DFT results

[HSE06] InGa3P2Sb2 (space group P-4m2), -2% biaxial strain in the (001) plane (remark: without LO-TO splitting): top zone-centre optical mode = 344 cm^-1
[r²SCAN] Hf2TiN (space group P63/mmc) (remark: without LO-TO splitting): top zone-centre optical mode = 488 cm^-1
[PET-MAD-S 1.6 (machine-learned potential)] tetragonal MoPdTi2 (space group P4/mmm) (remark: without LO-TO splitting): top zone-centre optical mode = 300 cm^-1
[r²SCAN] Ga2Sc2AlN5 (space group R3m), at 9 GPa (remark: without LO-TO splitting): top zone-centre optical mode = 765 cm^-1
[HSE06] rhombohedral ordered Ga0.4In0.4Al0.2N (space group R-3m) (remark: without LO-TO splitting): top zone-centre optical mode = 703 cm^-1
[LDA] orthorhombic stannous oxide (space group Pmn21), +1.5% shear, axes [100] and [010] (remark: without LO-TO splitting): top zone-centre optical mode = 480 cm^-1
[r²SCAN] LiCo2IO6 (space group R3) (remark: without LO-TO splitting): top zone-centre optical mode = 650 cm^-1
[r²SCAN] TiIrRuGe (space group I-4m2), on the lattice of TiIrCoGe (remark: without LO-TO splitting): top zone-centre optical mode = 309 cm^-1
[PBEsol] MoNAs (space group Cmc21) (remark: without LO-TO splitting): top zone-centre optical mode = 627 cm^-1
[PBEsol] tetragonal MoNbRu (space group P4/nmm) (remark: without LO-TO splitting): top zone-centre optical mode = 284 cm^-1
[PBEsol] tetragonal GaMoY (space group P4/nmm) (remark: without LO-TO splitting): top zone-centre optical mode = 243 cm^-1
[HSEsol] trigonal CoO6PbRu (space group P312) (remark: doubtful; without LO-TO splitting): top zone-centre optical mode = 750 cm^-1
[PBEsol] trigonal C4HfSi2Ta (space group P3m1) (remark: without LO-TO splitting): top zone-centre optical mode = 807 cm^-1
[PBEsol] Ag3TaSSe3 (space group R3m), -0.75% biaxial strain in the (0001) plane (remark: without LO-TO splitting): top zone-centre optical mode = 378 cm^-1
[PBEsol] rhombohedral rubidium hexafluoroiridate(V) (space group R-3m), same cell size and shape as KIrF6 (remark: without LO-TO splitting): top zone-centre optical mode = 657 cm^-1
[PBEsol] SnSi3 (space group Cm), -1.5% biaxial strain in the (001) plane (remark: without LO-TO splitting): top zone-centre optical mode = 498 cm^-1